| Formula | Space group | System | Theory | Remark | Defect formation energy [eV] |
|---|---|---|---|---|---|
| ordered Sc0.125In0.75Al0.125N | C2/m | neutral vacancy on the indium sublattice (V_In) (site 2 of 3), relative to the pure elements, supercell of 32 atoms | DFT (PBEsol) | doubtful | 4.4 |
| In4IrLa | Pmma | neutral vacancy on the lanthanum sublattice (V_La), relative to the pure elements, supercell of 24 atoms | hybrid DFT (HSE06) | doubtful: it includes the strain energy of another functional's geometry | 2.9 |
| Ag3Al4Ba2In | P-4m2 | neutral vacancy on the aluminum sublattice (V_Al) (site 3 of 3), relative to the pure elements, supercell of 30 atoms | DFT (r2SCAN) | - | 0.5 |
| Sc3In | Pm-3m | neutral In vacancy, 32-atom cell, Sc-rich | LAK | doubtful: it includes the strain energy of another functional's geometry | 2.9 |